According to BEEF-vdW, Ta2Nb2MoP5 [P-6m2, no. 187] (-2.25% uniaxial strain along [11-20], other dimensions held) has a computed energy band gap of 0.00 eV. According to r2SCAN+D3(BJ), C4H3Cl2NS [P21/c, no. 14] (at 6 GPa) has a computed energy band gap of 2.83 eV. At the r2SCAN+D3(BJ) level, HfPtSSe3 [Pm, no. 6] shows a computed energy band gap of 0.50 eV. At the GW (G0W0@r2SCAN) level, Au2HPSe4 [P1, no. 1] shows a computed energy band gap of 2.47 eV. At the GW (G0W0@PBEsol) level, layered hexagonal MgMoN2 (+1.5% biaxial strain in the (0001) plane) shows a computed energy band gap of 0.99 eV. According to r2SCAN+D3(BJ), C18H16O4S2 [P21/c, no. 14] (at 4 GPa) has a computed energy band gap of 2.71 eV. At the HSE level, V5C4N [R-3m, no. 166] shows a computed energy band gap of 0.00 eV. At the N12 level, ZrAgAl [P-62m, no. 189] shows a computed energy band gap of 0.00 eV. According to optB88-vdW, C24H28N2O4 [C2/c, no. 15] (at 1 GPa) has a computed energy band gap of 1.62 eV. According to HSE, Ta5W2 [C2/m, no. 12] (-0.5% biaxial strain in the (001) plane) has a computed energy band gap of 0.00 eV. According to MN12-SX, CSi3 [P3m1, no. 156] has a computed energy band gap of 0.00 eV. At the r2SCAN+rVV10 level, CrPd3Rh5 [Imm2] (remark: doubtful) shows a computed energy band gap of 0.00 eV. At the HSE level, Cr4AgHgSe8 [F-43m, no. 216] (spins parallel) shows a computed energy band gap of 0.00 eV. According to GGA-PBEsol, In2FeCo9N3 [P-3m1] has a computed energy band gap of 0.00 eV. According to r²SCAN, Li2HfZr3N6 [Cm] has a computed energy band gap of 2.17 eV. According to HSEsol, La4Y3AlO12 [P-1, no. 2] (+2.4% biaxial strain in the (100) plane) has a computed energy band gap of 5.66 eV. According to HSE, MgMnIrPt [F-43m, no. 216] (remark: not the ground state) has a computed energy band gap of 0.00 eV. According to B3PW91, Zn2Hg2SSe3 [P3m1, no. 156] has a computed energy band gap of 1.11 eV. At the DD-RSH-CAM level, C2H10N2O5 [P21212, no. 18] shows a computed energy band gap of 8.25 eV. According to SOGGA, Cd2Hg3Se2TeS2 [Pm, no. 6] (at 1.5 GPa) has a computed energy band gap of 0.00 eV. According to rev-vdW-DF2, TiPt4SSe9 [P3m1, no. 156] has a computed energy band gap of 0.00 eV. According to SOGGA, Mo3NbW2Ag2 [Pmm2, no. 25] (at 3 GPa) has a computed energy band gap of 0.00 eV. At the r²SCAN level, Pt3S3TeSe2 [Cm, no. 8] (+1.6% biaxial strain in the (001) plane) shows a computed energy band gap of 0.00 eV. Experimentally, unstrained Ti2Rh (phase not stated) has a band gap of 0 eV (a metal, no gap). At the HSE level, Ti2Rh [I4/mmm, no. 139] (+3% uniaxial strain along [001], other dimensions held) shows a computed energy band gap of 0.00 eV. At the HSE level, δ-Lu6UO12 shows a computed energy band gap of 3.63 eV. According to GW (G0W0@HSE06), In3Al2P3Sb2 [Imm2, no. 44] (+0.5% uniaxial strain along [100]) has a computed energy band gap of 1.31 eV. At the r2SCAN+SOC level, Mg3Cd4Se7 [R3m, no. 160] (on the lattice of Mg3Zn4Se7) shows a computed energy band gap of 1.59 eV. When NaInS2 (R-3m) is measured, the band gap is 2.3 eV. At the r²SCAN level, NaInS2 [I-42d, no. 122] shows a computed energy band gap of 2.54 eV. According to r²SCAN, RePd2Co [I4/mmm, no. 139] (on the lattice of MnPd2Co) has a computed energy band gap of 0.00 eV. At the HSE level, NbMnNi2 [I4/mmm, no. 139] (spins parallel) shows a computed energy band gap of 0.00 eV. As measured, unstrained TeO2 (α, P41212) has an optical gap of 3.75 eV. According to HSE, γ-TeO2 [P212121] (+6.75% shear strain between [010] and [100]) has a computed energy band gap of 4.11 eV. According to GGA-PBEsol, NbCr6Mo [P4/mmm, no. 123] (+2.25% shear strain between [100] and [001]) has a computed energy band gap of 0.00 eV.